Simulation summary

DFT (r2SCAN) gives Ni migration by the vacancy mechanism in RuTi (space group Pm-3m) (on Ti's site, paired with a vacancy of Ti) a Bader charge of Ni (at the transition state) of -0.02 e, a magnetic moment of Ni (at the transition state) of 1.10 μB, a relaxation volume (at the transition state) of -4.4 Å³, a shortest Ni-Ru distance (at the transition state) of 2.66 Å and a shortest Ni-Ti distance (at the transition state) of 2.96 Å.
r2SCAN molecular dynamics predicts that the recoil ejection of O from the surface of rearranged form of fluorinated wurtzite ZnO(10-10), with F (kick along the outward normal to the O atom, which has 3 O-Zn bonds to the surface and lies 1.73 Å below the highest atom, 1.34 nm² cell at 0 K, one trajectory after a recoil of 7.284 eV) has a magnetic moment within the O's atomic spheres (at 91 fs) of 1.57 μB.
r2SCAN+rVV10 predicts that an unsupported 8-cation-layer Hf₀.₅Zr₀.₅O₂ (210) slab cleaved from the antipolar Pbca phase (indexed on a 10.0 × 5.2 × 5.1 Å cell, Hf and Zr in alternate planes, with 3 H2O taken up on each face per 73 Å² cell) (remark: not checked against measurements; sensitive to the arrangement of H) has a mean bond length in cation layer 1 (counted from the face with the higher vacuum level) of 2.098 Å, a mean bond length in cation layer 2 (counted from the face with the higher vacuum level) of 2.139 Å, a mean bond length in cation layer 3 (counted from the face with the higher vacuum level) of 2.138 Å, a mean bond length in cation layer 4 (counted from the face with the higher vacuum level) of 2.141 Å, a mean bond length in cation layer 5 (counted from the face with the higher vacuum level) of 2.142 Å and a mean bond length in cation layer 6 (counted from the face with the higher vacuum level) of 2.138 Å.
transition-state theory on HSE06-D3(BJ)//r2SCAN+rVV10 with a ωB97M-V cluster correction gives the etch step (*O)SiF3 + CF3(g) → *O• + SiF3(CF3)(g) (CF3• breaking the last Si-O back bond, from the Si side; once the site has reacted with 2 HF) on F-covered amorphous SiO₂ (4.1 F atoms/nm²) (at a site where one Si atom starts bonded to F at 1.56, F at 1.57, F at 1.57, O at 1.60 Å, 1.45 nm² cell) (remark: r2SCAN+rVV10 missed its lab check on barriers; a lower path may exist; one patch of a glass that a learned potential made; one site of one small amorphous model; semilocal DFT tends to lower or remove radicals' barriers; the surface is metastable, as it has a lower form) a log10 of the rate of crossing the barrier in s⁻¹ (from the gas at 1 Torr, per free site, 25 °C) of -55.9, a log10 of the rate of crossing the barrier in s⁻¹ (from the gas at 1 Torr, per free site, 250 °C) of -31.8, a log10 of the rate of crossing the barrier in s⁻¹ (from the gas at 1 Torr, per free site, 600 °C) of -18.8 and a log10 of the rate constant of crossing the barrier in s⁻¹ (from the adsorbed state, 25 °C) of -47.1.
DFT (r2SCAN) gives an O atom (bonded to 1 Ga and 3 Zn; 3.74 Å from the defect) at interstitial H (charge -1; as a hydroxyl; nearest metals Zn at 2.4 Å, Zn at 2.4 Å, Zn at 2.5 Å, Zn at 2.8 Å and In at 2.9 Å) in a-In–Ga–Zn–O with cation ratio In:Ga:Zn = 1:1:2 (remark: not checked against measurements; a learned potential made the glass; it may ionize in a larger cell; metals trap two of the electrons, and in HSE06 such forms are almost never as stable as charge +1; includes a lasting rearrangement of the glass; without the cell's charged background, about 0.2 eV higher per unit of positive charge; with the core hole its sign may differ) an initial-state O 1s binding-energy shift (relative to its element's mean in the defect-free film) of 0.56 eV and an initial-state O 1s binding-energy shift (relative to the same atom without the defect) of 0.01 eV.
PBEsol + non-self-consistent spin-orbit coupling on rescaled r2SCAN geometries gives an isolated [110] wire in vacuum, 0.92 nm in diameter, of Pt₂Si (space group I4/mmm, tetragonal) (24 atoms per repeat, as Pt16Si8) a density of states at the Fermi level (broadened, with the Fermi level inside its gap) of 0.233 states/(eV atom).
optB86b-vdW on r2SCAN geometries gives a neutral N vacancy (Vac_N) in VN (space group P-6m2, hexagonal) (rich limits set by the pure elements or spontaneous vacancies, ignoring other compounds) (remark: not checked against measurements; may not be converged with the cell's size) a formation energy (N-rich) of 3.89 eV.
hybrid DFT (HSE06) gives the F-Cl pair (FO–ClO) in m-ZrO₂ (charge +1, spin 1/2, on the O site with 3 Zr at a mean 2.09 Å and the O site with 3 Zr at a mean 2.09 Å, about C1 symmetry, nucleus: Zr with 7 O at 2.05 to 2.26 Å, 3.23 Å from the atom with the most spin) (remark: hardly checked against measurements for such a metal; the orbital term is left out, and may be large; the isotropic part lacks core polarization) an axial ⁹¹Zr hyperfine coupling b (A∥ = a + 2b) of -0.84 MHz.
r2SCAN+rVV10//rev-vdW-DF2 gives the reaction Ni(iPr-amd)2(g) + 4 SiH2Cl2(g) → NiSi2(s) + 2 SiCl2(g) + 6 C2H4(g) + 4 HCN(g) + 5 H2(g) + 4 HCl(g) (iPr-amd: N,N'-diisopropylacetamidinate) (remark: this method missed its lab check, putting depositions too far uphill) an electronic reaction energy of 18.59 eV, a reaction free energy with each gas at 1 bar (200 °C) of 5.52 eV, a reaction free energy with each gas at 1 bar (300 °C) of 3.17 eV and a reaction free energy with each gas at 1 bar (400 °C) of 0.81 eV.
HSE06 on r2SCAN geometries predicts that an O atom (neighbours In at 2.10 Å (which has 4 O), In at 2.17 Å (5 O), In at 2.24 Å (6 O), In at 2.41 Å (5 O); 2.57 Å from the defect) at an O vacancy (charge +2; the missing O was bonded to 3 In; nearest metals In at 2.2 Å, In at 2.4 Å, In at 2.6 Å, In at 3.0 Å and In at 3.4 Å) in amorphous In2O3 (remark: such values missed their lab check; a learned potential made the glass) has a quadrupole coupling C_Q of ¹⁷O of 2.78 MHz and a field-gradient asymmetry η of 0.75.
LAK on r2SCAN geometries predicts that an In atom (bonded to 5 O; 3.50 Å from the defect) at an O vacancy (charge 0; the missing O was bonded to 2 In and 1 Zn; nearest metals In at 1.2 Å, In at 2.1 Å, Zn at 2.2 Å, Zn at 3.1 Å and In at 3.4 Å) in amorphous In-Zn oxide (In:Zn = 5:1) (remark: such values missed their lab check, which had only other elements; a learned potential made the glass) has a quadrupole coupling C_Q of ¹¹⁵In of -228 MHz.
LAK on r2SCAN geometries predicts that an O atom (bonded to 3 Ga at 1.85 to 1.92 Å) in amorphous gallium-zinc oxide (2:1 Ga:Zn) (defect-free, quenched sample 7) (remark: such values missed their lab check; a learned potential made the glass) has a quadrupole coupling C_Q of ¹⁷O of 6.14 MHz.
one-shot HSE06 on r2SCAN+rVV10 orbitals and geometries gives a free-standing HfO₂ slab (parent phase: polar orthorhombic Pca21, orientation: (111), cation layers: 8) (polar axis c, with 4 × (O replaced by 2 F) on each face per 45 Å² cell) (remark: not checked against measurements) a change in ionisation energy from the bare film (from the bulk band edge, mean of both faces) of 1.39 eV.
PBEsol ΔSCF on r2SCAN+rVV10 geometries gives an F atom (bonded to Mo; accepting 2 H bonds from N) of intact adsorbed MoF6 on β-Si3N4(0001) with 6.0 OH and 6.0 NH per nm² (coverage 0.67 per nm²) (remark: its lab check passed, but had no case like this; the surface is metastable, as it has a lower form; a bond of the surface opens; less sure, as electrons probably drifted into a level that the hole pulls down) a core-level F 1s binding energy (from the vacuum level of the adsorbate-free surface, calibrated to one measured line) of 689.63 eV.
LDA on r2SCAN+rVV10 geometries gives a hexagonal wurtzite Al₀.₆₇Sc₀.₃₃N(0001) slab between the Ti-terminated (111) surfaces of two TiN electrodes shorted together (8 cation planes thick, ordered alloy with zigzag chains of the rarer cation, rock-salt TiN strained to fit the film, abrupt single-domain model, with 1 N removed and 1 O added for each outermost cation at its top interface, polarized away from the top interface) (remark: the same calculation in HSE06 missed its lab check; the electrode is strained by up to 5.6%) an electron barrier (interface that the polarization points away from) of 0.80 eV, an electron barrier (interface that the polarization points toward) of 1.43 eV, a hole barrier (interface that the polarization points away from) of 2.07 eV and a hole barrier (interface that the polarization points toward) of 1.43 eV.
LAK on r2SCAN geometries predicts that an O atom (bonded to 2 In and 2 Zn; 3.33 Å from the defect) at an O vacancy (charge +2; the missing O was bonded to 1 In, 2 Ga and 1 Zn; nearest metals In at 1.9 Å, Ga at 2.2 Å, Zn at 2.2 Å, Ga at 2.3 Å and Zn at 2.9 Å) in a-In–Ga–Zn–O with cation ratio In:Ga:Zn = 2:1:1 (remark: such values missed their lab check; a learned potential made the glass) has a quadrupole coupling C_Q of ¹⁷O of 3.16 MHz.
HSE06 on r2SCAN geometries predicts that an O atom (bonded to 2 Ga and 1 Zn; 2.82 Å from the defect) at an O vacancy holding one H (charge -1; as H on metal; the missing O was bonded to 1 Ga and 3 Zn; nearest metals Zn at 1.6 Å, Zn at 1.8 Å, Ga at 1.9 Å, Zn at 2.0 Å and In at 3.4 Å) in InGaZnO₄ in the amorphous phase (remark: such values missed their lab check; a learned potential made the glass; metals trap two of the electrons, and in HSE06 such forms are almost never as stable as charge +1) has a quadrupole coupling C_Q of ¹⁷O of 3.22 MHz.
DD-PBE0 on HSE06 geometries predicts that Tc on Ti's site in rutile TiO2 (space group P42/mnm) (charge -2, spin 3/2, about Cs symmetry, nucleus: Tc with 6 O at 1.97 to 2.06 Å, part of the defect and with the most spin) (remark: this charge is never the stable one) has a net spin on the atom (in its Voronoi cell) of 1.646 electrons.
PBEsol + harmonic transition-state theory on rescaled r2SCAN geometries and vibrations predicts that interstitial Ar diffusion in TiAl (space group P4/mmm, tetragonal) (in the slowest direction, along [001]) (remark: not checked against measurements; run without spin, though r2SCAN would give the crystal moments; most of the impurity would be trapped at vacancies, so a measured diffusivity would be lower; reaching this path from the most stable site may cost more) has a log10 of the diffusivity in m²/s (100 °C) of -24.4, a log10 of the diffusivity in m²/s (400 °C) of -16.2, a log10 of the diffusivity in m²/s (800 °C) of -12.4, an activation energy of diffusion (Arrhenius slope at 400 °C) of 1.37 eV and a log10 of the diffusion prefactor D0 in m²/s (400 °C) of -6.0.
RPBE//rev-vdW-DF2 predicts that the reaction HfH(cyclo[CCHCHCHCH])(NH)* → HfH(cyclo[CCHCHCHCH])* + NH* on Hf/N-terminated HfN(100) has an activation barrier from the adsorbed reactant of 2.22 eV.
HSE06 ΔSCF on r2SCAN geometries predicts that an O atom (neighbours Zn at 1.95 Å (which has 4 O), Zn at 1.97 Å (4 O), Zn at 2.01 Å (4 O), Ga at 2.05 Å (3 O); 2.4 Å from the defect) at an O vacancy holding one H (charge -1; as H on metal; the missing O was bonded to 2 Ga and 1 Zn; nearest metals Ga at 1.4 Å, Ga at 1.6 Å, Zn at 1.7 Å, Zn at 3.2 Å and Zn at 3.3 Å) in amorphous gallium-zinc oxide (1:5 Ga:Zn) (remark: not checked against measurements; a learned potential made the glass; it may ionize in a larger cell; metals trap two of the electrons, and in HSE06 such forms are almost never as stable as charge +1; without the cell's charged background, about 0.2 eV higher per unit of positive charge) has a core-level O 1s binding-energy shift (relative to its element's mean in the defect-free film) of -0.38 eV.
r2SCAN with semicore states gives an O atom (bonded to 1 In, 1 Ga and 2 Zn at 1.88 to 2.42 Å) in a-In–Ga–Zn–O with cation ratio In:Ga:Zn = 1:4:1 (defect-free, quenched sample 3) (remark: such values missed their lab check; a learned potential made the glass) a quadrupole coupling C_Q of ¹⁷O of 4.61 MHz.
hybrid DFT (HSE06) gives a Ru interstitial (Ruᵢ) in cubic ZnS (remark: a lower state may be missing; this method missed its lab check on levels) an emission width at 300 K (electron capture at charge +2) of 0.43 eV.
transition-state theory with Eckart tunneling on PW6B95-D3(BJ)//ωB97X-D3(BJ) gives the vapor-phase conversion of RhHCl₂ and SiH₄ into RhH₂Cl and SiH₃Cl by exchange of ligands (remark: not checked against measurements; the pair may lose H2 instead; needs a change of spin, so may be far slower; a path in another spin may be far faster) a log10 of the rate constant in cm³ molecule⁻¹ s⁻¹ (100 °C, triplet path, high-pressure limit) of -22.2, a log10 of the rate constant in cm³ molecule⁻¹ s⁻¹ (200 °C, triplet path, high-pressure limit) of -20.4, a log10 of the rate constant in cm³ molecule⁻¹ s⁻¹ (300 °C, triplet path, high-pressure limit) of -19.1 and a log10 of the rate constant in cm³ molecule⁻¹ s⁻¹ (400 °C, triplet path, high-pressure limit) of -18.2.
harmonic transition-state theory on RPBE//rev-vdW-DF2 predicts that the dissociation of adsorbed Mo(N(CH₃)₂)4 into adsorbed Mo(N(CH₃)₂)3 and adsorbed N(CH₃)₂ on Mo(110) carrying 11.4 Si atoms per nm² (1.75 nm² cell) (remark: the surface itself rearranges; DFT didn't follow the whole path; may be too fast, as any rise to the separated fragments isn't counted) has a log10 of the reaction probability per collision from the gas (300 °C) of -16.7.
DFT (r2SCAN) gives an O atom (bonded to 2 In and 2 Zn; 3.15 Å from the defect) at an O vacancy (charge +2; the missing O was bonded to 4 Zn; nearest metals Zn at 2.0 Å, Zn at 2.1 Å, Zn at 2.1 Å, Zn at 2.3 Å and Ga at 3.3 Å) in amorphous In-Ga-Zn oxide (In:Ga:Zn = 5:1:6) (remark: not checked against measurements; a learned potential made the glass; without the cell's charged background, about 0.2 eV higher per unit of positive charge; with the core hole its sign may differ) an initial-state O 1s binding-energy shift (relative to its element's mean in the defect-free film) of 0.24 eV and an initial-state O 1s binding-energy shift (relative to the same atom without the defect) of 0.10 eV.
harmonic transition-state theory on r2SCAN+rVV10//rev-vdW-DF2 predicts that dissociation of one N(CH₃)₂ ligand from adsorbed Al(N(CH₃)₂)3, giving Al(N(CH₃)₂)2* and N(CH₃)₂*, on Al-terminated RuAl(100) at an Ru precoverage of 22.3 nm⁻² (1.61 nm² cell) (remark: the same calculation in rev-vdW-DF2 missed its lab check on clean surfaces' barriers; the program warned about an electronic state; the search may have missed a lower arrangement of the layer; may be too fast, as any rise to the separated fragments isn't counted) has a log10 of the forward rate constant in s⁻¹ (200 °C) of 5.5, a log10 of the forward rate constant in s⁻¹ (300 °C) of 6.8, a log10 of the forward rate constant in s⁻¹ (400 °C) of 7.7 and a log10 of the reaction probability per collision from the gas (300 °C) of 0.0.
LAK on r2SCAN geometries predicts that crystalline GaAs (F-43m) containing 6.25 Zr_Ga impurities per hundred Ga sites (1.4×10²¹ cm⁻³) (periodic array of neutral dopants, at the undoped r2SCAN lattice, no spin-orbit coupling) (remark: not checked against measurements) has a shift of the valence band edge on doping (aligned at the host's cores) of -0.205 eV, a spectral weight kept by the valence band edge of 90 %, a share of the valence band edge on Zr of 5.4 %, a spin splitting of the valence band edge (minority minus majority) of 0.016 eV, a shift of the conduction band edge on doping (aligned at the host's cores) of 0.115 eV and a spectral weight kept by the conduction band edge of 86 %.
DD-r2SCAN + one-dimensional multiphonon theory with HSE06 coupling gives Mn substituting for Ti (MnTi) in tetragonal SrTiO₃ (space group I4/mcm, tetragonal) (net spin 3 μB at charge 0 and 4 μB at charge -1) (remark: depends on the cell's size; may include a distortion of the host itself; such values missed their lab check badly, and real capture can be far faster) a direct multiphonon capture cross-section at 300 K (electron capture at charge 0) of 5.9e-16 cm².
RPBE//rev-vdW-DF2 predicts that Co(tmeda) adsorbed on Al/Co-terminated CoAl(110) precovered with 5.5 AlCl per nm² (0.91 nm² cell, tmeda: tetramethylethylenediamine) (remark: the same calculation in rev-vdW-DF2 missed its lab check on clean surfaces; an adsorbed state may be short-lived) has a formation energy (against Co(s), CH4(g), NH3(g) and H2(g)) of 7.92 eV.
PBEsol on HSE06 geometries gives C on Al's site next to La on Al's site in α-Al2O3 (space group R-3c) (charge +2, spin 1/2, about C1 symmetry, nucleus: O with 3 Al at 1.79 to 1.98 Å, 2.08 Å from the atom with the most spin) (remark: the sign means little, as η is near 1) a quadrupole coupling eQVzz/h of ¹⁷O of 6.25 MHz.
r2SCAN on PBEsol geometries predicts that Nb randomly substituted for W in W (space group Im-3m, cubic) (12.0 per 100 lattice sites) has a rough share of the projected density of states at the Fermi level (on W) of 88 % and a rough share of the projected density of states at the Fermi level (on Nb) of 12 %.